First-principles data

amorphous InGaZnO4 with a low mass density of 5.53 g cm⁻³, In atom (neighbours O at 2.09, 2.10, 2.10, 2.20 and 2.24 Å; nearest metal In at 3.12 Å; 5.58 Å from the defect) at an O vacancy with one H 2.6 Å away (charge 0; as H on metal; the missing O was bonded to 1 Ga and 3 Zn; the metals nearest to the vacant site are Ga at 2.0 Å, Zn at 2.3 Å, Zn at 2.6 Å, Zn at 2.8 Å and Zn at 3.3 Å) / r2SCAN meta-GGA (remark: a learned potential made the glass; the structure isn't a minimum in HSE06; it may ionize in a larger cell; this form is never the stable one in HSE06) / s-orbital spin population in the atom's PAW sphere: 0.003 electrons / p component of the local spin magnetization in the PAW sphere: 0.001 electrons / n_d↑ − n_d↓ in the atom's PAW sphere: 0.000 electrons
CH2CCHC(CH2)O* → CH2C(O)CHCCH* + H* on Al/Ru-terminated RuAl(110) / harmonic transition-state theory on r2SCAN+rVV10//rev-vdW-DF2 (remark: the same calculation in rev-vdW-DF2 missed its lab check on barriers; the slab's lower magnetic state isn't used) / log₁₀ of the forward rate constant k_f (s⁻¹) at 200 °C: 12.3 / log₁₀ of the forward rate constant k_f (s⁻¹) at 300 °C: 12.5 / log₁₀ of the forward rate constant k_f (s⁻¹) at 400 °C: 12.6 / common logarithm of the rate constant of the back reaction in s⁻¹ per site, at 300 °C and unit coverages: 6.7
gas-phase ligand exchange between MoO2I2 and SiCl4 to form MoO2ClI and SiCl3I / r2SCAN-D4//ωB97X-D3(BJ) (remark: not checked against measurements) / enthalpy of activation at 298 K (singlet pathway, from separated reactants): 132.7 kJ mol⁻¹
HBr on AlN(0001) where each top Al atom carries either OH (three in four) or H2O (one in four), coverage 1.00 per nm², reacted: split into Br (unbound) and H (on O), 1 Br-H bond opened / RPBE-D3//r2SCAN+rVV10 (remark: not checked against measurements; the slab has an unscreened polarization field; the surface is metastable, as it has a lower form; other products may be lower) / reactive adsorption energy from the gas (negative if exothermic): -0.87 eV
the reaction CoCl2* + Al* → AlCl* + CoCl* on Al/Co-terminated CoAl(110) precovered with 14.3 Al per nm², 0.91 nm² cell / harmonic transition-state theory on optB88-vdW//rev-vdW-DF2 (remark: the same calculation in rev-vdW-DF2 missed its lab check on clean surfaces' barriers; an adsorbed state may be short-lived; it may split as it lands; the barrier may be too low, as DFT didn't follow the whole path; DFT didn't follow the whole path; may be too fast, as any rise to the separated fragments isn't counted) / log10 of the forward rate constant in s⁻¹ at 200 °C, per site at unit coverages: 13.0 / log10 of the forward rate constant in s⁻¹ at 300 °C, per site at unit coverages: 13.1 / log10 of the forward rate constant in s⁻¹ at 400 °C, per site at unit coverages: 13.1
α-cristobalite SiO2(101) with a single-silanol density of 4.9 nm⁻², loss peak (mostly the O-H stretch of OH bonded to Si) in the infrared difference spectrum (after less before, reacting groups only, field normal to the surface, 20 cm-1 line width) of the step O-SiMe3* + GaMe3 → O-GaMe2* + SiMe4 (earlier: SiMe3(NMe2) binds at O-H and loses NMe2 as HNMe2), 1.6 nm² supercell / r2SCAN+rVV10 (remark: not checked against measurements; the product may have lower forms) / I_IR lost per cell (one line of equal height): 31 km/mol
Cu_Al substitutional defect at the coincidence-site interface of NiAl(110) and cubic (3C) SiC(111) with Si termination, area per solute 1.16 nm², supercell with 10:14 surface cells, rotation angle 10.9°, in-plane strains in SiC of 1.4% and -0.6% / r2SCAN meta-GGA (remark: this method missed its lab check; an idealized interface, with no sites tried inside the SiC; includes a transfer of charge that parted faces wouldn't have) / Rice-Wang change in work of separation per solute atom, solute on the SiC fracture surface (negative if embrittling): 2.11 eV / change in interfacial work of separation ΔW_sep per area, solute on the SiC side after fracture: 0.29 J/m²
bare m-ZrO2(-111) surface, intact adsorbed NF3, θ = 0.75 nm⁻² / r2SCAN on r2SCAN+rVV10 geometries (remark: at best metastable, as a reacted form is lower) / ΔVL on adsorption with respect to the adsorbate-free substrate: -0.16 eV
C in Fd-3m, Nb on C's site, charge -1, spin 1, about Td symmetry, nucleus: Nb with 12 C at 1.90 to 2.59 Å, part of the defect and with the most spin / HSE06 hybrid DFT (remark: transition-metal guests' couplings missed their lab check; much of the isotropic part may be the PAW potential's error; the PAW potential put a test molecule's isotropic part far off; the orbital term is left out, and may be large) / smallest-magnitude principal value of the ⁹³Nb hyperfine tensor: -94.1 MHz / ⁹³Nb principal hyperfine coupling constant of intermediate magnitude: -94.1 MHz / largest-magnitude ⁹³Nb A-tensor eigenvalue: -94.1 MHz / core contribution to the ⁹³Nb Fermi contact term: -31.3 MHz
amorphous GeO2 with one added Rh atom, q = +2, ensemble mean over amorphous models, lowest-energy site in each / r2SCAN meta-GGA (remark: this method missed its lab check; a learned potential made the glass) / d_NN of Rh: 2.04 Å
TaF5 adsorbed on bare monoclinic HfO2(-111), coverage 0.76 per nm², reacted: split into TaF4 (on Hf and O) and F (on Hf), 1 Ta-F bond opened / r2SCAN+rVV10 (remark: not checked against measurements; counts from the monomer, though the vapour can be largely dimers; other products may be lower) / reactive adsorption energy from the gas (negative if exothermic): -4.12 eV
β-Si3N4(0001) slab terminated by 6.0 NH2 and 6.0 NH per square nanometer of surface, N atom (in C8H21N3Ta; bonded to C and Ta) of the adsorbed product of the step N-Ta(NtBu)(NEt2)2* + NH3 → N-Ta(NtBu)(NH2)(NEt2)* + HNEt2 (earlier: Ta(NtBu)(NEt2)3 binds at N-H and loses NEt2 as HNEt2), θ = 0.67 nm⁻² / r2SCAN ΔSCF on r2SCAN+rVV10 geometries (remark: not checked against measurements; the product may have lower forms) / core-level N 1s binding-energy shift (relative to N bonded to C and Ta in gaseous Ta(NtBu)(NEt2)3): -0.69 eV / initial-state part of the N 1s shift (relative to N bonded to C and Ta in gaseous Ta(NtBu)(NEt2)3): 0.01 eV / final-state (screening) part of the N 1s shift (relative to N bonded to C and Ta in gaseous Ta(NtBu)(NEt2)3): -0.70 eV
an O vacancy with added NH near the interface of amorphous Al2O3 on β-Ga2O3(-201), 1.1 Å into the amorphous Al2O3 from interface 1 / HISS (remark: one site in one model; a metastable level in HSE06; the passivant doesn't stay bonded at the defect; includes a wider rearrangement of the stack; its depth differs with its charge; the same calculation in HSE06 missed its lab check) / ε(+6/+5) above the β-Ga2O3 valence band maximum: 1.19 eV / ε(+5/+4) above the β-Ga2O3 valence band maximum: 1.64 eV / ε(+3/+2) above the β-Ga2O3 valence band maximum: 2.70 eV
OsAl in Pm-3m, Co_Al / RPBE on r2SCAN geometries / Co site moment, m(Co): 0.93 Bohr magnetons
(OH + H)/Ge(100)-(2×1) (one pair per dimer, all OH on one side of the row), surface Ge atom (bonded to O and 2 Ge, and to F of the adsorbate; 1.5 Å below the adsorbate-free surface's top heavy atom) beside reacted NF3 (split into F2N (on Ge) and F (on Ge)), θ = 0.78 nm⁻² / r2SCAN ΔSCF on r2SCAN+rVV10 geometries (remark: a 3p hole stands in for the 3d one; other products may be lower) / Ge 3d5/2 binding energy (referenced to the vacuum level of the adsorbate-free surface, calibrated to one measured line): 34.94 eV / Ge 3d5/2 core-level shift with respect to the substrate line: 1.10 eV / initial-state term of ΔE_B(Ge 3d5/2) relative to the substrate line: 0.53 eV / final-state (screening) contribution to the Ge 3d5/2 binding energy shift from the substrate line: 0.57 eV
product-complex minimum on the gas-phase potential energy surface for the protolysis PtF6 + CH3OH → Pt(CH3O)F5 + HF, on the triplet surface / r2SCAN-D4//ωB97X-D3(BJ) (remark: not checked against measurements; strong spin-orbit coupling is left out) / ΔH_298 with respect to the isolated reactants: -146.9 kJ mol⁻¹
substrate-free Hf0.5Zr0.5O2 film with a thickness of 6 cation layers, cut parallel to the (010) plane of the polar Pca21 crystal, spontaneous polarization along c, Hf and Zr on alternating atomic planes, substitutional NH on O sites at 2 per 27 Å² of each surface / PBEsol on r2SCAN+rVV10 geometries (remark: not checked against measurements; sensitive to the arrangement of H) / absolute value of the vacuum-level discontinuity across the film: 0.02 eV
fluorinated anatase TiO2(101), with 5.2 terminal F and 5.2 bridging F per nm², after adsorbing 6.9 HF per nm², surface unit cell of 1.16 nm² / r2SCAN+rVV10 (remark: a rebuilt layer, which a real surface needn't reach) / mean net Bader charge before modification, lifted surface O atoms bonded to 2 added H atoms: -1.18 e / mean Bader charge after the modification, lifted surface O bonded to 2 H of the added atoms: -1.20 e / avg. O–Ti backbond length, pre-modification (only bonds left intact, raised surface O with 2 added H attached): 1.966 Å / mean intact O–Ti back-bond length after modification for a raised surface O atom bound to 2 added H: 2.075 Å
stepped Ir(100) surface with a single Ti adatom at a close-packed step / transition-state theory on RPBE with r2SCAN+rVV10's prefactor (remark: the same calculation in r2SCAN+rVV10 missed its lab check on barriers) / rate constant k(25 °C) per path for terrace hops: 0.0026 s⁻¹ / rate constant k(100 °C) per path for terrace hops: 2.8 s⁻¹ / rate constant k(250 °C) per path for terrace hops: 8300 s⁻¹ / rate constant k(400 °C) per path for terrace hops: 690000 s⁻¹
Al(C2H5)2I* on Al/Cu-terminated θ-CuAl2(101) / detailed balance with unit sticking on rev-vdW-DF2 (remark: this method missed its lab check on binding energies; a bond is so stretched that an adsorbate may be little more than its pieces) / common logarithm of the desorption rate coefficient k_des in s⁻¹ at 200 °C: -0.4 / common logarithm of the desorption rate coefficient k_des in s⁻¹ at 300 °C: 2.6 / common logarithm of the desorption rate coefficient k_des in s⁻¹ at 400 °C: 4.6
amorphous In-Ga oxide (In:Ga = 1:5), In atom (with a share of the trapped electrons; neighbours O at 2.13, 2.20, 2.29 and 2.32 Å; nearest metal Ga at 2.86 Å; 1.69 Å from the defect) at an O vacancy (charge 0; the missing O was bonded to 1 In and 2 Ga; nearest metals Ga at 1.4 Å, In at 1.7 Å, Ga at 2.6 Å, Ga at 3.5 Å and Ga at 3.5 Å) / r2SCAN meta-GGA (remark: not checked against measurements; a learned potential made the glass; includes a lasting rearrangement of the glass; with the core hole its sign may differ) / initial-state In 1s core-level binding energy shift relative to the In average in the defect-free film: 0.01 eV / In 1s binding energy shift in the initial-state approximation, relative to the same atom without the defect: 0.12 eV
SiHI* → SiI* + H* on Co/Si-terminated CoSi2(110) / r2SCAN+rVV10//rev-vdW-DF2 (remark: the same calculation in rev-vdW-DF2 missed its lab check) / E_TS − E_IS, with the adsorbed reactant as initial state: 0.19 eV
O absorbed interstitially just under the (100) surface of Cu, 3 O adatoms per cell (5.1 nm⁻²), the most weakly bound one moved to its preferred site between 2.15 and 4.3 Å deep while the rest remain adsorbed / BEEF-vdW on rescaled rev-vdW-DF2 geometries (remark: the same calculation in rev-vdW-DF2 missed its lab check on pure metals) / energy referenced to oxygen adsorbed on the surface: 1.62 eV
antiparallel bilayer of GaSe-type AlSe on GaSe in AbbA BaaB stacking, stacking written from the bottom layer up, anion sites capitalized, lattice mismatch fully accommodated by strain / rev-vdW-DF2 (remark: not checked against measurements; sensitive to the choice of valence shells) / interlayer distance between facing atomic planes: 3.270 Å
amorphous In-Ga-O with In:Ga = 1:1, O atom (bonded to 3 In and 1 Ga; 3.33 Å from the defect) at an O vacancy holding two H (charge +2; as one H on metal and a hydroxyl; the missing O was bonded to 3 Ga; nearest metals Ga at 1.9 Å, Ga at 2.0 Å, Ga at 2.4 Å, In at 3.3 Å and Ga at 3.3 Å) / r2SCAN meta-GGA (remark: not checked against measurements; a learned potential made the glass; without the cell's charged background, about 0.2 eV higher per unit of positive charge; with the core hole its sign may differ) / initial-state O 1s core-level binding energy shift relative to the O average in the defect-free film: 0.75 eV / O 1s binding energy shift in the initial-state approximation, relative to the same atom without the defect: 0.11 eV
amorphous In-Ga-Zn oxide (In:Ga:Zn = 1:1:4), O atom (bonded to 1 Ga and 3 Zn; 2.74 Å from the defect) at interstitial H (charge -1; as H on metal; nearest metals Zn at 1.6 Å, Zn at 1.8 Å, Zn at 2.7 Å, Zn at 3.0 Å and Ga at 3.1 Å) / LAK on r2SCAN geometries (remark: such values missed their lab check; a learned potential made the glass; usually not the lowest form at this charge) / ¹⁷O NMR quadrupolar coupling parameter C_Q: -2.69 MHz
amorphous Ga-Zn-O with Ga:Zn = 5:1, Ga atom (with a share of the trapped electrons; neighbours O at 1.84, 1.91 and 1.95 Å; nearest metal Ga at 2.39 Å; 2.47 Å from the defect) at interstitial H (charge -1; as a hydroxyl; nearest metals Ga at 2.3 Å, Ga at 2.5 Å, Ga at 2.6 Å, Zn at 2.7 Å and Ga at 2.9 Å) / LAK on r2SCAN geometries (remark: such values missed their lab check; a learned potential made the glass; metals trap two of the electrons) / C_Q (e²qQ/h) of ⁷¹Ga: -32.9 MHz / quadrupolar asymmetry: 0.68
layered hexagonal (held flat) GaN with Zn on 12.5% of the cation sites and Ge on 12.5% of the cation sites, stress-free, one quasi-random Ga36Zn6Ge6N48 cell / r2SCAN+rVV10 (remark: not checked against measurements) / energy above the wurtzite phase: 451.6 meV per formula unit
O vacancy with added NH near the interface of nitrided SiO2 on the polar faces of 4H-SiC, interface 1, 4H-SiC(0001) (Si face) against nitrided a-SiO2, site 0.9 Å into the SiO2 / HSE06 hybrid DFT (remark: one site in one model; the passivant doesn't stay bonded at the defect; its rebonding leaves an atom further out short of a bond) / M_tot (spin) for charge state +1: 1 Bohr magnetons / maximum on-site spin moment from Hirshfeld partitioning, on Si, charge state +1: 0.56 Bohr magnetons
gas-phase Ru(CH2CHCH2)2 + SiH2Cl2 → Ru(CH2CHCH2)2(SiH2Cl)Cl oxidative addition transition state, step 2 of the 2-step singlet mechanism / ωB97X-D3(BJ) / imaginary frequency magnitude: 163 cm-1 / Ru–H distance for the extra bond between the two reactants: 1.81 Å / Mayer bond index of the additional Ru–H bond joining the two reactants: 0.31 / C–Si distance for the extra bond between the two reactants: 2.41 Å / Mayer bond index of the additional C–Si bond joining the two reactants: 0.39 / Hirshfeld fragment charge (first reactant): 0.17 e
cubic scandium oxide, (N_O–Mg_Sc) defect complex, charge +1, C1 symmetry, atom: the defect's Mg, with 5 O and 1 N as neighbours / r2SCAN meta-GGA / largest principal self-force constant with all other atoms frozen: 13.6 eV/Å² / self-force constant along the middle principal axis with the rest of the lattice frozen: 11.9 eV/Å² / on-site IFC (softest axis, other atoms fixed): 8.05 eV/Å²
alpha-Al2O3 in R-3c, C on Al's site next to Zn on Al's site, charge -1, spin 1/2, about C1 symmetry, nucleus: O with 1 C at 1.40 Å and 3 Al at 1.97 to 2.12 Å, 1.4 Å from the atom with the most spin / HSE06 hybrid DFT / isotropic part of the ¹⁷O hyperfine tensor: -16.4 MHz / ¹⁷O anisotropic HFCC A_aniso (A∥ = A_iso + 2A_aniso): -12.4 MHz / oxygen-17 quadrupole coupling constant (QCC): -8.64 MHz / η_EFG: 0.26 / Voronoi spin population of the atom: 0.061 electrons / s-orbital spin population in the atom's PAW sphere: 0.002 electrons